Calculated properties

r2SCAN+rVV10 gives Pm-3m ScAl3(100) on Pmmn Cu3Sn(001) a work of separation of 2.33 J/m², a shortest distance across of 2.41 Å and a contact potential of -0.820 eV.
r2SCAN+rVV10 gives P-3m1 NiTe2(0001) grown on Cccm SrGa2Te4(010) (remark: this method failed a lab check: work of separation) a work of separation of 0.387 J/m².
r2SCAN+rVV10 gives Fm-3m Ir2P(110) grown on P21/c Ca3WO6(010) a shortest distance across of 1.98 Å and an interface dipole of 1.09 eV.
r2SCAN+rVV10 predicts that Pnnm CrB4(100) grown on Imma Zn2SnO4(001) [spinel (100)] has a shortest distance across of 1.79 Å and an interface dipole of -0.297 eV.